DFT results

OH-terminated α-cristobalite SiO2(101) with 4.9 single Si-OH groups per nm², band of the skeletal bend at CH bonded to two C and Hf (mixed with the bend of CH bonded to two C and Hf; the higher in wavenumber of 2 such; 3 modes per cell) at the reacting site after the step O-Hf(C5H5)2Cl* + H2O → O-Hf(C5H5)2(OH)* + HCl (earlier: HfCp2Cl2 binds at O-H and loses Cl as HCl), A_cell = 1.6 nm²
functional: rev-vdW-DF2
remark: not checked against measurements; the product may have lower forms
IR intensity per cell from the dynamic dipole normal to the surface: 1.1 km/mol